First-principles data

- bare NiSi(010), in the setting Pnma, whose b is the shortest axis versus methylated amorphous SiO2 (a model of SiOCH), with 2.8 Si-CH3 and 1.4 OH per nm², initial uptake of tricarbonyl(2,3-dimethylbutadiene)ruthenium with no inhibitor, precursor pressure at the surface 10 Pa: transition-state theory on optB88-vdW//r2SCAN+rVV10 (no better than guessing on published processes) (remark: r2SCAN+rVV10 missed its lab check on sticking probabilities; first steps on ideal surfaces, not a film's selectivity; one patch of a glass that a learned potential made; the limits are for a further step that takes 1 s or no time; the slab has a lower form; the slab may have a lower form; this approach missed its lab check on selectivity; uptake on SiOCH may be too low) lower bound on log₁₀(r_NiSi(010)/r_SiOCH) at 250 °C 9.4, lower bound on log₁₀(r_NiSi(010)/r_SiOCH) at 350 °C 6.8, upper bound of the log10 uptake-rate ratio of NiSi(010) to SiOCH at 250 °C 11.2, upper bound of the log10 uptake-rate ratio of NiSi(010) to SiOCH at 350 °C 11.7